Calculated properties

α-Al2O3, chlorine-for-oxygen substitution neighboring an yttrium-for-aluminum substitution, charge +1, atom: Cl with 3 Al at 2.14 to 2.24 Å, 1 Y at 2.54 Å and 6 O at 2.69 to 2.76 Å, part of the defect
functional: HSE06 ΔSCF on r2SCAN geometries
remark: such values missed their lab check, which had only other elements
core-level Cl 2p binding-energy shift (relative to Cl on O's site at charge +1): -0.26 eV

4H-SiC, chlorine-for-carbon substitution, 4H polytype, charge +1, on the C site with 4 Si at 1.88 to 1.90 Å, atom: Cl with 4 Si at 2.25 to 2.62 Å, part of the defect
functional: HSE06 ΔSCF on r2SCAN geometries
remark: such values missed their lab check, which had only other elements; the ground state's spin is unsure
core-level Cl 2p binding-energy shift (relative to Cl on C's site at charge +3): -1.15 eV

cubic ZnS, chlorine-for-sulfur substitution neighboring a sodium-for-zinc substitution, charge 0, atom: Cl with 3 Zn at 2.50 Å and 1 Na at 2.55 Å, part of the defect
functional: HSE06 ΔSCF on r2SCAN geometries
remark: such values missed their lab check, which had only other elements
core-level Cl 2p binding-energy shift (relative to Cl on S's site at charge +1): -0.41 eV

zinc-blende ZnSe [F-43m], Cl on Se's site next to interstitial H, charge 0, atom: Cl with 4 Zn at 2.37 to 2.94 Å, part of the defect
functional: r2SCAN ΔSCF
remark: such values missed their lab check, which had only other elements
core-level Cl 2p binding-energy shift (relative to Cl on Se's site at charge +1): -0.97 eV
initial-state part of the Cl 2p shift (relative to Cl on Se's site at charge +1): -1.12 eV
final-state (screening) part of the Cl 2p shift (relative to Cl on Se's site at charge +1): 0.15 eV

monoclinic ZrO2 [P2_1/c], chlorine-for-oxygen substitution neighboring a tantalum-for-zirconium substitution, charge -2, on the O site with 3 Zr at 2.05 to 2.16 Å, atom: Cl with 3 Zr at 2.44 to 3.31 Å, 1 Ta at 2.46 Å and 8 O at 2.66 to 3.13 Å, part of the defect
functional: HSE06 ΔSCF on r2SCAN geometries
remark: such values missed their lab check, which had only other elements
core-level Cl 2p binding-energy shift (relative to Cl on O's site at charge +1): -0.96 eV